DFT results

r2SCAN predicts that Fe2Rh4GaAl (space group P4/mmm) has a volume of 13.4 Å³/atom.
r2SCAN predicts that tetragonal Pt₂AuIn (space group P4/mmm) has a mean Bader basin volume (Pt) of 18.1 Å³, a mean Bader basin volume (Au) of 17.4 Å³ and a mean Bader basin volume (In) of 13.4 Å³.